Simulation summary

Calculations on stannite Cu2CdSnSe4 (-1.2% (100) biaxial strain) with CHGNet 0.3.0 (machine-learned potential) (remark: without LO-TO splitting) yield a highest zone-center phonon of 148 cm-1. With DFT (r2SCAN), we obtain for KLiZnTe2 [I-4m2] a mean lattice thermal conductivity at 300 K of 1.201 W/(m K), a lattice thermal conductivity across the c axis at 300 K of 1.496 W/(m K), a lattice thermal conductivity along the c axis at 300 K of 0.612 W/(m K) and a mean lattice thermal conductivity at 300 K with a single isotope of each element of 1.238 W/(m K). Calculations on Cd3Mn3Se4Te2 [P3m1] (same cell size and shape as Mg3Mn3Se4Te2) with DFT (LDA) yield a magnetic moment of 1.22 μB/atom. Calculations on β-As2Te3 [R-3m] (-1.6% biaxial strain in the (0001) plane) with BEEF-vdW yield a lowest optical phonon at the zone centre (negative if imaginary) of 24.06 cm⁻¹. With GAM, we obtain for Cd2Sn2AsSb3 [C2] a lowest optical phonon at the zone centre (negative if imaginary) of 37.98 cm⁻¹. With hybrid DFT (HSE06), we obtain for V2IrC [R3m] (ε_[11-20] = +1%, uniaxial) (remark: without LO-TO splitting) a highest zone-center phonon of 758 cm-1. With DFT (r2SCAN), we obtain for Pd4AgGaP [P4/mmm] a density of 9.920 g/cm³, a mean distance to the nearest neighbour of 2.536 Å, a lattice constant a of 3.954 Å, a lattice constant c of 6.790 Å and a mean distance from the Ag site to its 12 nearest neighbours of 2.797 Å. With DFT (LDA), we obtain for MgHgSn2As4 [I-4] a volume of 27.0 Å³/atom. With PET-MAD-S 1.6 (machine-learned potential), we obtain for In3GaTeSe3 [Pm] a bulk modulus of 26 GPa. Calculations on Ag2ZnGeS3Te [Cm] with hybrid DFT (HSE06) yield a calculated smallest direct gap of 1.115 eV. Calculations on La2FeSn [R3m] with LDA (VWN) (remark: not the ground state) yield a magnetic moment of 0.34 μB/atom. With hybrid DFT (HSE06), we obtain for Nb4WMo [P-3m1] a bulk modulus of 215 GPa. Calculations on In5GaAs3PSb2 [P1] (+2.4% (010) biaxial strain) with r²SCAN+D3(BJ)-ATM yield a volume of 29.3 Å³/atom. Calculations on Lu4PAsBiSb [P2/m] with MACE-MPA-0 (machine-learned potential) yield a lowest optical phonon at the zone centre (negative if imaginary) of 48.43 cm⁻¹. Calculations on Mn7Ir [I4/mmm] with SevenNet-0 (machine-learned potential) yield a shear modulus (Hill average) of 60.86 GPa, a Young's modulus (Hill average) of 174.5 GPa, an elastic constant C11 of 480.3 GPa, an elastic constant C12 of 410.5 GPa, an elastic constant C13 of 427.5 GPa and an elastic constant C33 of 438.7 GPa. Calculations on LiZrRhSn [F-43m] with BEEF-vdW (remark: doubtful) yield a hole mass (harmonic mean over directions) of 1.000 m_e.